DFT results

Task: estimate the r²SCAN result for Sc6Sn2Si (space group P-62m).
Answer: Fermi-level DOS projected onto Sc 3d orbitals (per eV per Sc atom) 0.56, Fermi-level DOS projected onto Sn 5s orbitals (per eV per Sn atom) 0.002, Fermi-level DOS projected onto Sn 5p orbitals (per eV per Sn atom) 0.14 and Fermi-level DOS projected onto Si 3p orbitals (per eV per Si atom) 0.058

Task: estimate the r²SCAN result for Ga4La2Pd3Pt (space group P-4m2, tetragonal).
Answer: Fermi-level DOS projected onto La 5d orbitals (per eV per La atom) 0.92, Fermi-level DOS projected onto La 4f orbitals (per eV per La atom) 0.10, Fermi-level DOS projected onto Pd 4d orbitals (per eV per Pd atom) 0.24, Fermi-level DOS projected onto Pt 5d orbitals (per eV per Pt atom) 0.39, Fermi-level DOS projected onto Ga 4s orbitals (per eV per Ga atom) 0.055 and Fermi-level DOS projected onto Ga 4p orbitals (per eV per Ga atom) 0.66

Task: estimate the r²SCAN result for NiPd6Zn2 (space group P42/mnm).
Answer: Fermi-level DOS projected onto Ni 3d orbitals (per eV per Ni atom) 0.93, Fermi-level DOS projected onto Pd 4d orbitals (per eV per Pd atom) 0.28 and Fermi-level DOS projected onto Zn 3d orbitals (per eV per Zn atom) 0.006

Task: estimate the r2SCAN+rVV10 result for BrHgRb2 (space group Cmcm, orthorhombic).
Answer: Fermi-level DOS projected onto Hg 5d orbitals (per eV per Hg atom) 0.005 and Fermi-level DOS projected onto Br 4p orbitals (per eV per Br atom) 0.018